DFT results

formula; case; method; remark; result
amorphous SiCN:H with a hydrogen content of 21 at.% (simulation cell Si46N32C26H28); reaction Si-C + H2O → Si-OH + H-C of one molecule with one Si-C bond, at one 1.91 Å bond picked for a low product, with the attacked Si bonded to 2 N and 2 C, and the leaving C to 1 H and 3 Si at angles of 84°, 114° and 122° to the bond; r2SCAN on r2SCAN+rVV10 geometries; "barely checked against measurements; the glass is a bond-switching model; this glass's gap and easiest reactions may be those of defects; probably about 0.2 eV too low, to judge by coupled cluster on molecules"; "saddle-point energy (isolated molecule + pristine glass taken as zero) 1.15 eV; activation energy relative to the molecule's lowest-energy state next to the bond 1.64 eV"
amorphous In-Ga-Zn-O (In:Ga:Zn = 10:1:1); "In atom (bonded to 5 O; 2.63 Å from the defect) at interstitial H (charge -1; as a hydroxyl; nearest metals In at 2.6 Å, In at 2.6 Å, In at 2.6 Å, In at 2.7 Å and In at 3.4 Å)"; LAK on r2SCAN geometries; "such values missed their lab check, which had only other elements; a learned potential made the glass; it may ionize in a larger cell; metals trap two of the electrons, and in HSE06 such forms are almost never as stable as charge +1"; ¹¹⁵In C_Q 148 MHz
amorphous HfO2 surface with an OH density of 6.7 nm⁻²; "reaction O-H* + HfCl4 → O-HfCl3* + HCl at a full inhibitor layer of (dimethylamino)trimethylsilane (bound by SiMe3(NMe2) + H* → SiC3H9* + C2H7N; 2.5 per nm²), 1.19 nm² cell, gas at 10 Pa"; transition-state theory on ωB97M-V//r2SCAN+rVV10; "not checked against measurements; one patch of a glass that a learned potential made; with estimated vibrations"; "Arrhenius Ea of the reaction from the adsorbed state at 250 °C 1.07 eV; log10 of the rate constant from the adsorbed state in s⁻¹ at 250 °C 2.8; lg(k_rev/s⁻¹), T = 250 °C 8.4; log10 of the reaction probability at 250 °C -1.0"
gaseous GeH4; name: germane; binary-encounter-Bethe (BEB) theory on Hartree-Fock orbitals with an ωB97M-V threshold; not checked against measurements; "total electron ionization cross section at 200 eV 3.58 Å²; total electron ionization cross section at 500 eV 1.96 Å²; total electron ionization cross section at 1000 eV 1.15 Å²"
HfO2 in the monoclinic P21/c phase, Y substituting on 6.25% of cation sites and F on 3.12% of anion sites; stress-free, one quasi-random Hf30Y2O62F2 cell; r2SCAN+rVV10; -; "effective coordination number of yttrium 6.9; average bond length of Y 2.239 angstrom; effective coordination number of hafnium 6.7; average bond length of Hf 2.127 angstrom; effective coordination number of oxygen 3.4; average bond length of O 2.132 angstrom"
gaseous MoOS; name: oxosulfidomolybdenum; binary-encounter-Bethe (BEB) theory on Hartree-Fock orbitals with an ωB97M-V threshold; "not checked against measurements; Hartree-Fock's electronic state may differ from DFT's"; "Maxwellian-averaged ionization rate coefficient at an electron temperature of 2 eV 4.4e-16 m³/s; Maxwellian-averaged ionization rate coefficient at an electron temperature of 3 eV 3e-15 m³/s; Maxwellian-averaged ionization rate coefficient at an electron temperature of 5 eV 1.6e-14 m³/s; Maxwellian-averaged ionization rate coefficient at an electron temperature of 10 eV 7.4e-14 m³/s"
amorphous In-Ga-Zn-O (In:Ga:Zn = 1:1:2); "O atom (bonded to 3 In and 1 Zn; 3.59 Å from the defect) at interstitial H (charge +1; as a hydroxyl; nearest metals Ga at 2.3 Å, Zn at 2.4 Å, Ga at 2.7 Å, Zn at 2.9 Å and Ga at 3.6 Å)"; r²SCAN; "not checked against measurements; a learned potential made the glass; without the cell's charged background, about 0.2 eV higher per unit of positive charge; with the core hole its sign may differ"; "initial-state O 1s core-level shift (CLS) from the mean O binding energy in the defect-free film -0.64 eV; O 1s binding energy shift in the initial-state approximation, relative to the same atom without the defect 0.07 eV"
gaseous trimethoxy(propyl)silane (Si(nPr)(OMe)3); "C atom (bonded to 3 H and O; one of 3 alike), isolated molecule"; r2SCAN ΔSCF on r2SCAN+rVV10 geometries; -; "vacuum-referenced C 1s core-level binding energy calibrated against one experimental peak 292.11 eV; C 1s binding energy shift relative to C bonded to 4 H in gas-phase CH4 1.27 eV; initial-state term of ΔEB(C 1s) relative to C attached to 4 H in CH4 gas 1.72 eV; final-state component ΔE_final of the C 1s shift from C bonded to 4 H in CH4 gas -0.45 eV"